DFT-r2SCAN gives cubic Tl3TaSe4 (I-43m) a formation energy of -0.71 eV per atom.